{"compound": "karrooite (MgTi2O5)", "space_group": "Cmcm", "system": "(001) surface, 5.0 Å film", "method": "revTPSS", "ionization potential [eV]": 5.92}
{"compound": "cubic lithium oxide (Li2O)", "space_group": "Fm-3m, #225", "system": "(110) slab, 13.1 Å thick film", "method": "vdW-DF-cx", "ionization potential [eV]": 4.74}
{"compound": "S4SnTi", "system": "two-dimensional structure", "method": "revPBE", "ionization potential [eV]": 6.35}
{"compound": "Y2O3", "system": "(100) film, about 11 Å thick", "method": "WC", "ionization potential [eV]": 5.02}
{"compound": "orthorhombic copper metasilicate (CuSiO3)", "space_group": "Pmma, #51", "system": "two-dimensional structure, layer count 1", "method": "PBE+D3(BJ)", "remark": "not the ground state", "ionization potential [eV]": 6.16}
{"compound": "GeSi3", "space_group": "R3m", "system": "(11-20) surface, 15.5 Å film, hydrogen-capped", "method": "r²SCAN+rVV10", "ionization potential [eV]": 4.66}
{"compound": "monoclinic InO3Sc(001) surface", "space_group": "C2/m, #12", "system": "19.7 Å thick film", "method": "PBEsol", "ionization potential [eV]": 6.48}
{"compound": "α-cristobalite germanium dioxide(001) surface", "space_group": "P41212, #92", "system": "9.1 Å thick film", "method": "HSE06", "ionization potential [eV]": 9.34}
{"compound": "rhombohedral ordered HfNCl0.5Br0.5", "space_group": "R3m, #160", "system": "two-dimensional structure, 2L", "method": "LDA", "remark": "doubtful", "ionization potential [eV]": 5.95}
{"compound": "rhombohedral ordered InSe0.5S0.5", "space_group": "R3m, #160", "system": "two-dimensional structure, 4L", "method": "PBE+D3(BJ)", "remark": "doubtful", "ionization potential [eV]": 5.28}
{"compound": "tetragonal ordered Hf0.5Zr0.5O2(110) surface", "space_group": "I41/a, #88", "system": "3.6 Å thick film", "method": "HSE06@PBE", "ionization potential [eV]": 7.26}
{"compound": "SnSiGe2", "space_group": "Pmn21", "system": "(100) surface, 8.2 Å film, hydrogen-capped", "method": "PBEsol", "ionization potential [eV]": 4.53}
{"compound": "alpha-quartz silica(0001) surface", "space_group": "P3121, #152", "system": "12.7 Å thick film", "method": "RPBE+D3", "ionization potential [eV]": 8.24, "experiment": "SiO2 (amorphous): ionisation energy = 9.4 eV"}
{"compound": "trigonal AsGaInN(11-20) surface", "space_group": "P3m1, #156", "system": "3.7 Å thick film", "method": "PBE", "ionization potential [eV]": 5.12}
{"compound": "trigonal PbSSeSn(11-20) surface", "space_group": "P3m1, #156", "system": "6.1 Å thick film", "method": "PBEsol", "remark": "doubtful: the cells may differ in a second way, such as a distortion that only some of them made, so their differences needn't come from the stated change", "ionization potential [eV]": 4.87}
{"compound": "matlockite-type BaFI(100) surface", "space_group": "P4/nmm, #129", "system": "9.2 Å thick film", "method": "HSE06@PBE", "ionization potential [eV]": 5.84}
{"compound": "zinc-blende SnC", "space_group": "F-43m", "system": "(110) surface, 7.1 Å film, hydrogen-capped", "method": "PBE+D3", "ionization potential [eV]": 4.58}
{"compound": "BiSbTe3", "system": "neutral Bi on the Sb site (Bi(Sb)) in a sheet, supercell of 20 atoms", "method": "HSE06@PBE", "ionization potential [eV]": 5.45}
{"compound": "monoclinic sodium hydroxide(010) surface", "space_group": "P21/m, #11", "system": "8.4 Å thick film", "method": "r²SCAN+D4", "ionization potential [eV]": 4.45}
{"compound": "cubic BaCl2", "space_group": "Fm-3m", "system": "(111) surface, 8.4 Å film", "method": "PBEsol", "ionization potential [eV]": 7.09}
{"compound": "In2TeSe", "space_group": "P3m1", "system": "sheet, 1 layer", "method": "HSE06@PBE", "remark": "doubtful", "ionization potential [eV]": 6.01}
{"compound": "monoclinic ordered Sn0.5Ge0.5(010) surface", "space_group": "P21/m, #11", "system": "H-terminated 6.6 Å slab", "method": "PBE", "ionization potential [eV]": 4.65}
{"compound": "wurtzite indium antimonide(10-10) surface", "system": "8.0 Å thick film", "method": "r2SCAN", "ionization potential [eV]": 4.77, "experiment": "InSb (F-43m): ionisation energy = 4.77 eV"}
{"compound": "orthorhombic CN4Si2(100) surface", "space_group": "Aea2, #41", "system": "13.8 Å thick film", "method": "PBE", "ionization potential [eV]": 6.58}